First-principles data

amorphous InGaZnO$_4$, O atom (bonded to 3 In and 1 Ga; 3.61 Å from the defect) at interstitial H (charge -1; as H on metal; nearest metals Zn at 1.6 Å, Zn at 1.8 Å, In at 2.7 Å, In at 2.7 Å and Zn at 3.2 Å) by r²SCAN (remark: such values missed their lab check; a learned potential made the glass; usually not the lowest form at this charge; includes a lasting rearrangement of the glass) => quadrupole coupling C_Q of ¹⁷O -1.32 MHz, field-gradient asymmetry η 0.38
amorphous mixed oxide of indium, gallium and zinc in the atomic proportions 3:1:2, O atom (bonded to 2 In, 1 Ga and 1 Zn; 2.68 Å from the defect) at interstitial H (charge -1; as H on metal; nearest metals Zn at 1.8 Å, In at 1.9 Å, Zn at 2.5 Å, In at 2.7 Å and Ga at 3.3 Å) by LAK on r²SCAN geometries (remark: such values missed their lab check; a learned potential made the glass; usually not the lowest form at this charge; includes a lasting rearrangement of the glass) => quadrupole coupling C_Q of ¹⁷O -2.66 MHz
amorphous In-Ga-Zn oxide (In:Ga:Zn = 1:3:2), O atom (bonded to 2 Ga and 2 Zn; to 2 Ga and 1 Zn without the defect; 3.09 Å from the defect) at an O vacancy holding one H (charge -1; as H on metal; the missing O was bonded to 1 In and 2 Ga; nearest metals Ga at 1.5 Å, Ga at 1.7 Å, In at 2.7 Å, Zn at 3.1 Å and In at 3.5 Å) by r²SCAN (remark: such values missed their lab check; a learned potential made the glass; metals trap two of the electrons, and in HSE06 such forms are almost never as stable as charge +1) => quadrupole coupling C_Q of ¹⁷O 3.18 MHz, field-gradient asymmetry η 0.86
amorphous In-Ga-Zn oxide (In:Ga:Zn = 2:2:1), O atom (bonded to 2 In and 1 Zn; 3.12 Å from the defect) at interstitial H (charge -1; as a hydroxyl; nearest metals In at 2.5 Å, In at 2.7 Å, Ga at 2.8 Å, In at 2.8 Å and In at 2.9 Å) by LAK on r²SCAN geometries (remark: such values missed their lab check; a learned potential made the glass; metals trap two of the electrons, and in HSE06 such forms are almost never as stable as charge +1) => quadrupole coupling C_Q of ¹⁷O 5.36 MHz